Simulation summary

| formula | system | functional | Cu-P distance to the leaving ligand in the reactant [Å] | total Wiberg-Mayer bond order to the leaving ligand | relaxed force constant of the bond that breaks [N/m] | Bader charge on the leaving ligand in the reactant [e] | electronic dissociation energy to unrelaxed fragments [kJ/mol] |
|---|---|---|---|---|---|---|---|
| gas-phase reaction Cu(hfac)2(PMe3) → Cu(hfac)2 + PMe3 | hfac: hexafluoroacetylacetonato | PBE0-D3(BJ) | 2.303 | 0.44 | 105 | 0.35 | 190 |